DFT results

Within PBEsol on r2SCAN+rVV10 geometries, a slab model of the orthorhombic Pca21 HfO2 (100) surface (free-standing, 2 cation layers) (c as the polar axis, 2 O removed from each side per 25 Å² cell, 2 F added for every O removed) (remark: not checked against measurements) is found to have a surface energy (mean of both faces, relative to the crystal and free HF and H2O at 0 K) of -1.01 J/m², an energy relative to the bulk monoclinic (P21/c) phase and free HF and H2O at 0 K of -740.1 meV per cation, an energy of the crystal that it was cut from relative to the bulk monoclinic (P21/c) phase of 60.0 meV per cation and a magnitude of the difference between its faces' vacuum levels of 0.01 eV. a free-standing ZrO2 slab (parent phase: monoclinic P21/c, orientation: (011), cation layers: 6) (clean slab) was studied in r2SCAN on r2SCAN+rVV10 geometries (remark: not checked against measurements), where its surface energy (mean of both faces) equals 1.58 J/m², its energy relative to the bulk monoclinic (P21/c) phase equals 625.0 meV per cation and its magnitude of the difference between its faces' vacuum levels equals 0.00 eV.